Simulation summary

Mg3PCl3 in #221 | PET-OMat-S (machine-learned potential) | volume 21 Å³ per atom
Nb-Mo-Cu compound NbMoCu6 in #187 | PET-MAD-S 1.6 (machine-learned potential) | volume 13 Å³ per atom